First-principles data

WRuNi2 (space group I-4m2, No. 119), substitutional Au on the Ru site, site fraction 1/8 / PBEsol / density of states within about 0.4 eV of the Fermi level: 0.924 states/eV per atom
CuAg5Sn2Sb2 (space group Pm, No. 6) / PBEsol / density of states within about 0.4 eV of the Fermi level: 0.378 states/eV per atom / highest zone-centre vibration of the computed cell: 164.7 cm⁻¹ / energy of mixing from Ag3SnSb and Cu3SnSb in the P21/m structure: 5.796 meV/atom
Y2Nb2C3 (space group P-1), neutral C vacancy (next to 3 Nb and 3 Y), 35-atom cell / optB88-vdW / density of states within about 0.4 eV of the Fermi level: 0.523 states/eV per atom
Au3Cu (space group Pm-3m) / PBEsol / density of states within about 0.4 eV of the Fermi level: 0.294 states/eV per atom
Rh3Cu (space group C2/m, No. 12), neutral O interstitial defect, calculated in a cell of 32 atoms / LDA / density of states within about 0.4 eV of the Fermi level: 1.329 states/eV per atom
Y5Al3C4 (space group P4/mbm, No. 127), substitutional B on the C site (next to 2 Al), 12.5% B doping / PBEsol / density of states within about 0.4 eV of the Fermi level: 0.381 states/eV per atom
Fe8Ga (space group I4/mmm, No. 139), neutral Ga antisite on the Fe site (14-fold site), calculated in a cell of 27 atoms / HISS / density of states within about 0.4 eV of the Fermi level: 0.308 states/eV per atom / spin polarisation near the Fermi level: -26.14 % / net spin moment of the cell: 64.66 μB / largest spin moment on one atom: 3.082 μB
SrPd2Bi2 (space group P-1), Mg substituting for Bi (5-fold site), 1 in 12 / r2SCAN / density of states within about 0.4 eV of the Fermi level: 0.454 states/eV per atom
VW2 (space group I4/mmm), Mn substituting for V, 1 in 9 / r2SCAN / density of states within about 0.4 eV of the Fermi level: 0.429 states/eV per atom
Sc2MnNi2 (space group C2/m, No. 12) / BEEF-vdW / density of states within about 0.4 eV of the Fermi level: 0.930 states/eV per atom / largest spin moment on one atom: 3.322 μB
Hf2WTiO8 (space group C2, No. 5), neutral O vacancy (next to 2 Hf and 1 Ti), calculated in a cell of 36 atoms / r²SCAN+D3(BJ) / density of states within about 0.4 eV of the Fermi level: 0.227 states/eV per atom / spin polarisation near the Fermi level: 79.84 % / net spin moment of the cell: 5.948 μB / largest spin moment on one atom: 0.697 μB
TaNb2C3 (space group C2/m, No. 12) / HSE06 / density of states within about 0.4 eV of the Fermi level: 0.280 states/eV per atom
ScZnGaAl (space group Pmmm, No. 47), neutral Sc vacancy, calculated in a cell of 32 atoms / HSE06 / density of states within about 0.4 eV of the Fermi level: 0.299 states/eV per atom
La12PdAuIn4 (space group P-62m) / HSE06 / density of states within about 0.4 eV of the Fermi level: 1.002 states/eV per atom / shear modulus (Hill average): 16.15 GPa / Young's modulus (Hill average): 42.50 GPa / elastic constant C11: 59.59 GPa / elastic constant C12: 24.77 GPa / elastic constant C13: 32.60 GPa
Hf3RhCu2Al3 (space group P31m, No. 157), substitutional Ag on the Rh site, site fraction 1/6 / r²SCAN+rVV10 / density of states within about 0.4 eV of the Fermi level: 0.519 states/eV per atom
L12 NbRh3, substitutional Si on the Rh site, 8.33% Si doping / PBEsol / density of states within about 0.4 eV of the Fermi level: 0.471 states/eV per atom
La6AlBi (space group P4/mmm, No. 123), neutral Bi vacancy, calculated in a cell of 32 atoms / r²SCAN+D3(BJ)+SOC / density of states within about 0.4 eV of the Fermi level: 1.220 states/eV per atom
BaAg2CuF8 (space group I-4, No. 82) / LDA / density of states within about 0.4 eV of the Fermi level: 0.371 states/eV per atom / largest spin moment on one atom: 0.000 μB
Ba4Pd5Rh3Cd4 (space group Cm) / PBEsol / density of states within about 0.4 eV of the Fermi level: 0.600 states/eV per atom / highest zone-centre vibration of the computed cell: 215.0 cm⁻¹ / energy of mixing from BaPd2Cd and BaRh2Cd in the Pmmn structure: 28.16 meV/atom
Ag2CuSnS4 (space group I-4, No. 82) / HSE06 / density of states within about 0.4 eV of the Fermi level: 0.505 states/eV per atom
TaSiC2 (space group R3m, No. 160), neutral C vacancy (site 6 of 8), calculated in a cell of 48 atoms / PBEsol / density of states within about 0.4 eV of the Fermi level: 0.286 states/eV per atom
Ti3MoNi2 (space group P4/mmm, No. 123) / LDA / density of states within about 0.4 eV of the Fermi level: 1.108 states/eV per atom
Sc4ZnS2 (space group Cmcm), neutral Zn vacancy, 28-atom cell / PBEsol (remark: doubtful: it relaxed to a cell whose proportions differ from the given one's by over 8%) / density of states within about 0.4 eV of the Fermi level: 0.729 states/eV per atom
NiAl2O4 (space group I41/amd), C substituting for Ni, 1 in 4 / HSE06 / density of states within about 0.4 eV of the Fermi level: 0.000 states/eV per atom / net spin moment of the cell: 6 μB / largest spin moment on one atom: 1.744 μB
ZrTi3V6Ir2 (space group R3m, No. 160) / r2SCAN / density of states within about 0.4 eV of the Fermi level: 0.681 states/eV per atom / shear modulus (Hill average): 80.71 GPa / Young's modulus (Hill average): 212.8 GPa / energy of mixing from Zr2V3Ir and Ti2V3Ir in the R-3m structure: 7.094 meV/atom / Poisson's ratio (Hill average): 0.318 / longitudinal speed of sound in a polycrystal: 6.013 km/s
AuNbS3 (space group Cmcm, No. 63), neutral H interstitial defect, calculated in a cell of 30 atoms / OFR2 / density of states within about 0.4 eV of the Fermi level: 0.181 states/eV per atom
Nb14PtSn (space group Cmmm) / r2SCAN / density of states within about 0.4 eV of the Fermi level: 0.983 states/eV per atom
MnGa (space group R-3m, No. 166), substitutional Pb on the Ga site (site 2 of 3), site fraction 1/13 / PBEsol / density of states within about 0.4 eV of the Fermi level: 0.910 states/eV per atom / spin polarisation near the Fermi level: 21.73 % / largest spin moment on one atom: 2.145 μB
Nb3TiC2Sn2 (space group P3m1, No. 156), substitutional As on the Sn site (next to 6 Nb and 6 Sn), site fraction 1/8 / r2SCAN / density of states within about 0.4 eV of the Fermi level: 0.473 states/eV per atom
HfZrNb3MoN6 (space group Amm2) / HSE06 / density of states within about 0.4 eV of the Fermi level: 0.263 states/eV per atom
LaYMn4Si4 (space group P4/mmm), neutral Mn-on-Si antisite (4-fold site), 30-atom cell / r2SCAN (remark: doubtful) / density of states within about 0.4 eV of the Fermi level: 0.669 states/eV per atom / spin polarisation near the Fermi level: -26.86 % / net spin moment of the cell: 25.35 μB / largest spin moment on one atom: 3.611 μB
LaScAl2 (space group Fm-3m, No. 225), substitutional Ti on the Sc site, site fraction 1/8 / HSE06 (remark: doubtful: a missing or small moment may come from starting with too little spin, or none) / density of states within about 0.4 eV of the Fermi level: 0.432 states/eV per atom